DFT results

standard-density a-SiO₂ network prepared by the bond-switch technique, one HCl molecule, at one cell's bottleneck, in a ring of 7 Si and 7 O atoms, centred 2.36 Å from the nearest atom of the undisturbed glass, closest contact H to O 1.47 Å by transition-state theory on r2SCAN+rVV10 (remark: not checked against measurements; the glass is a bond-switching model; may hold only below about 10^5 Pa; uncertain by an order of magnitude or more; a real film may be far more permeable) -> log10 of that cell's dilute-gas permeability in mol/(m s Pa) at 25 °C -33.0
Ru(0001), with a quarter layer of O in hcp hollows (2×2), band of the symmetric Ti-O stretch of O bonded to three Ru and Ti (mixed with the Ru-O stretch of O bonded to three Ru and Ti; one mode per cell) at the reacting site after the step Ti(NMe2)4 → Ti(NMe2)3* + NMe2*, 1.0 nm² cell by r2SCAN+rVV10 (remark: not checked against measurements; the product may have lower forms) -> surface-normal component of the infrared intensity per cell 30 km/mol
monoclinic HfO₂ (space group P2₁/c, no. 14), Y(Hf)-W(Hf) pair, charge 0, spin 1/2, about C1 symmetry, nucleus: Hf with 7 O at 2.04 to 2.23 Å, 3.4 Å from the atom with the most spin by HSE06 hybrid DFT -> Voronoi spin population of the atom 0.006 electrons, site-projected net spin of s character (PAW sphere) 0.001 electrons, atomic p spin population ρp (PAW sphere) 0.001 electrons, d-projected spin magnetization within the atom's PAW sphere 0.004 electrons
amorphous indium gallium oxide with an atomic In:Ga ratio of 2:1, O atom (bonded to 4 In; 2.38 Å from the defect) at an O vacancy (charge +2; the missing O was bonded to 4 In; nearest metals In at 2.1 Å, In at 2.2 Å, In at 2.4 Å, In at 2.7 Å and In at 3.2 Å) by r2SCAN meta-GGA (remark: such values missed their lab check; a learned potential made the glass) -> ¹⁷O QCC (C_Q) 1.72 MHz, quadrupole asymmetry parameter η 0.34
a free-standing (001) film of 6 cation layers cut from antipolar orthorhombic (Pbca) HfO2, indexed on a 10.0 × 5.2 × 5.0 Å cell, bare, doped with 1 Al for Hf and 1 interstitial H per 52 Å² cell, dopants in the outermost cation layer by r2SCAN+rVV10 (remark: not checked against measurements) -> average bond-vector distortion on doping, cation layer 1 counted from the dopant side 0.21 Å, average bond-vector distortion on doping, cation layer 2 counted from the dopant side 0.11 Å, average bond-vector distortion on doping, cation layer 3 counted from the dopant side 0.04 Å, average bond-vector distortion on doping, cation layer 4 counted from the dopant side 0.02 Å, average bond-vector distortion on doping, cation layer 5 counted from the dopant side 0.01 Å, average bond-vector distortion on doping, cation layer 6 counted from the dopant side 0.00 Å
reaction Ir(CH2CH)(C2H4)(acac)* → Ir(CH2CH)(acac)* + C2H4* on Ir(100), acac: acetylacetonate by r2SCAN+rVV10//rev-vdW-DF2 (remark: this method puts whole depositions too far uphill) -> reaction energy relative to isolated adsorbed species, without coadsorbate interactions -0.19 eV
otherwise H-covered Si(110), band of the bend of SiH bonded to Ge and two Si (2 modes per cell) at the reacting site before the step Cl* + H* → HCl(g) (at two bonded surface atoms (Ge-Cl and Ge-H)), 1.3 nm² cell by r2SCAN+rVV10 (remark: not checked against measurements) -> surface-normal component of the infrared intensity per cell 1.7 km/mol
reaction Ni(tmeda)* → Ni* + tmeda* on Al-terminated Ni2Al3(10-11), tmeda: tetramethylethylenediamine by rev-vdW-DF2 (remark: this method missed its lab check; the surface itself rearranges) -> activation energy (Ea) relative to the adsorbed reactant state 1.31 eV
amorphous In-Ga oxide (In:Ga = 1:2), O atom (bonded to 1 In and 3 Ga; 3.22 Å from the defect) at interstitial H (charge -1; as H on metal; nearest metals Ga at 1.6 Å, Ga at 2.0 Å, Ga at 2.9 Å, Ga at 3.0 Å and In at 3.1 Å) by HSE06 on r2SCAN geometries (remark: such values missed their lab check; a learned potential made the glass; usually not the lowest form at this charge; the sign means little, as η is near 1) -> ¹⁷O QCC (C_Q) 3.38 MHz
amorphous Si3N4 with 4.3 F and 4.3 NH per nm², etch step (*N)2(*NH)SiF + HCl(g) → (*N)(*NH)SiClF + *NH (HCl breaking the Si-N back bond (to *N)), at the Si that starts bonded to F at 1.59, N at 1.69, N at 1.80 and N at 1.84 Å, whose 1.80 Å bond breaks, 1.16 nm² cell by rev-vdW-DF2//r2SCAN+rVV10 (remark: r2SCAN+rVV10 missed its lab check on barriers; its edge-sharing tetrahedra may be unusually reactive; one patch of a glass that a learned potential made; one site of one small amorphous model; the surface is metastable, as it has a lower form) -> ΔE‡ relative to the adsorbed reactants 1.12 eV, ETS (relative to separated reactants) 0.73 eV
unmodified RuAl (110) surface, ordered monolayer of the thiol C11H24S (R-SH → RS* + ½ H2, R = undecyl), 5.32 molecules per nm², 2 per cell by BEEF-vdW on rev-vdW-DF2 geometries (remark: not checked against measurements; r2SCAN+rVV10's magnetism here may be an artefact) -> energy change per molecule on reaction of the gas with the uncoated surface (negative if energy is released) -2.20 eV, substrate workfunction (WF) before SAM deposition 4.91 eV
amorphous InGaZnO_x (In/Ga/Zn molar ratio 1/3/6), O atom (bonded to 1 In and 3 Zn; 3.01 Å from the defect) at an O vacancy holding two H (charge +2; as one H on metal and a hydroxyl; the missing O was bonded to 1 Ga and 3 Zn; nearest metals Ga at 1.6 Å, Zn at 2.1 Å, Zn at 2.1 Å, Zn at 2.6 Å and In at 3.4 Å) by r2SCAN meta-GGA (remark: not checked against measurements; a learned potential made the glass; without the cell's charged background, about 0.2 eV higher per unit of positive charge; with the core hole its sign may differ) -> initial-state O 1s core-level shift (CLS) from the mean O binding energy in the defect-free film -0.31 eV, O 1s binding energy shift in the initial-state approximation, relative to the same atom without the defect -0.01 eV
wurtzite GaN, V(Ga)-Mn(Ga) pair, charge 0, spin 5/2, about Cs symmetry, nucleus: Ga with 4 N at 1.93 to 1.95 Å, 3.16 Å from the atom with the most spin, mean of 2 alike by r2SCAN on HSE06 geometries (remark: may be spin-contaminated; the isotropic part lacks core polarization; in a test radical the isotropic part was over 25% off the all-electron value) -> ⁶⁹Ga isotropic hyperfine coupling 32.5 MHz, ⁶⁹Ga anisotropic hyperfine parameter b (A∥ = a + 2b) 1.59 MHz
monoclinic ZrO2 (space group P21/c), Ta on Zr's site next to interstitial H, charge -1, spin 1/2, about C1 symmetry, nucleus: O with 2 Zr at 2.02 to 2.11 Å, 1 Ta at 2.09 Å and 1 H at 2.15 Å, 2.09 Å from the atom with the most spin by HSE06 hybrid DFT -> smallest-magnitude principal value of the ¹⁷O hyperfine tensor -3.38 MHz, ¹⁷O A-tensor eigenvalue of intermediate magnitude 5.79 MHz, ¹⁷O principal hyperfine coupling constant (largest in magnitude) 7.72 MHz, core-polarization contribution to the ¹⁷O isotropic hyperfine coupling constant 0.86 MHz
reaction Rh(CH2CHCHCH2)(Cp)* → Rh(CH2CHCCH2)(Cp)* + H* on Rh(111) precovered with 12.7 H per nm², 1.57 nm² cell by harmonic transition-state theory on r2SCAN+rVV10//rev-vdW-DF2 (remark: the same calculation in rev-vdW-DF2 missed its lab check on clean surfaces' barriers; the barrier may be too high, as the path starts above the reactants' lowest state; the slab's lower magnetic state isn't used; may be too fast, as any rise to the separated fragments isn't counted) -> log10 of the reactive sticking coefficient at 300 °C, neglecting site blocking by the layer 0.0
β-Ga₂O₃, Hf(Ga)-Ca(Ga) pair, charge +1, spin 1/2, on the Ga site with 6 O at a mean 2.00 Å and the Ga site with 6 O at a mean 2.00 Å, about C1 symmetry, nucleus: Ga with 4 O at 1.80 to 1.91 Å, 1.91 Å from the atom with the most spin by PBEsol on HSE06 geometries -> CQ(⁶⁹Ga) 28.5 MHz, Voronoi spin population of the atom -0.003 electrons
InGaZnO₄ (space group P2/m, no. 10), Fᵢ-W(In) pair, Ga and Zn ordered in rows, charge +1, spin 1/2, on the In site with 6 O at a mean 2.19 Å, about Cs symmetry, nucleus: W with 6 O at 1.74 to 2.08 Å, part of the defect and with the most spin by HSE06 hybrid DFT (remark: transition-metal guests' couplings missed their lab check; sensitive to the k-mesh; much of the isotropic part may be the PAW potential's error; the PAW potential made test molecules' isotropic parts too large; the orbital term is left out, and may be large; the isotropic part lacks core polarization; in a test radical the isotropic part was over 25% off the all-electron value) -> ¹⁸³W hyperfine tensor principal value of smallest magnitude -98.1 MHz, intermediate-magnitude principal value of A(¹⁸³W) -109 MHz, A(¹⁸³W) principal value (largest in magnitude) -206 MHz
an N dangling bond (backed by two Si) with S in place of the N near the interface of Si3N4 on the polar faces of GaN, 5.4 Å into the amorphous Si3N4 from interface 1, the Ga face, (0001), of GaN against Si3N4 by HSE06 hybrid DFT (remark: one site in one model) -> integrated spin density in charge state 0 0.00 μB, S–Si bond length, the shortest bond of the S atom, in charge state 0 2.077 Å, IAO charge on the sulfur atom (q = 0) -0.44 e
zinc-blende ZnSe, N(Se)-Li(Zn) pair, charge -1, C3v symmetry, local vibrational mode: the 3rd highest of 3, degenerate by r2SCAN meta-GGA (remark: the cell may be too small) -> fractional contribution of the defect's lithium atom to the kinetic energy of the mode 0.93, kinetic energy fraction of the mode localized on a Se neighbor at 2.54 Å from the defect Li 0.03, vibration angle of the defect's Li atom from a ⟨110⟩ direction 14 degrees
SiH₃SiH₂SiH₂* on Co/Si-terminated CoSi(100) precovered with 8.5 Cl*/nm², 1.17 nm² cell by optB88-vdW//rev-vdW-DF2 (remark: the same calculation in rev-vdW-DF2 missed its lab check on clean surfaces; the surface itself rearranges; the layer rearranges into a higher form than its reference, and a lower one may exist) -> energy of formation from SiH₄(g) and H₂(g) 0.51 eV
amorphous InGaZnO_x (In/Ga/Zn molar ratio 1/4/1), O atom (bonded to 3 In and 1 Ga at 1.83 to 2.48 Å), defect-free, quenched sample 4 by r2SCAN with semicore states (remark: such values missed their lab check; a learned potential made the glass) -> ¹⁷O QCC (C_Q) -2.57 MHz
amorphous Al₂O₃ with a surface OH density of 7.2 nm⁻², N atom (in C12H33HfN4; bonded to 2 C and Hf; one of 3 alike) of reacted Hf(NEtMe)4 (turned into C12H33HfN4 (with H from the slab, on O)), coverage 0.45 per nm² by r2SCAN ΔSCF on r2SCAN+rVV10 geometries (remark: not checked against measurements; one small patch, and a learned potential made the glass; the surface is metastable, as it has a lower form; other products may be lower) -> change in N 1s binding energy from its value for N bonded to 2 C and one Hf in tetrakis(ethylmethylamido)hafnium(IV) vapour 0.11 eV
an interstitial N2 molecule in amorphous Ga-Zn oxide (Ga:Zn = 1:1) by DD-PBE0 (remark: a learned potential made the glass; not checked against measurements; a lower hop is often missed; one hop doesn't show how mobile it is) -> site-to-site standard deviation of the lowest activation energy for a single N₂ hop (sites beside voids, charge 0) 0.41 eV
zinc-blende ZnS (space group F-43m), vacancy of S next to a vacancy of S, charge 0, atom: S with 4 Zn at 2.27 to 2.37 Å, 3.8 Å from the defect by r2SCAN ΔSCF (remark: such values missed their lab check, which had only other elements) -> ΔEB(S 2p) relative to the perfect crystal 0.21 eV, S 2p initial-state CLS vs. defect-free bulk 0.24 eV, screening contribution to the S 2p binding-energy shift with respect to the pristine crystal -0.03 eV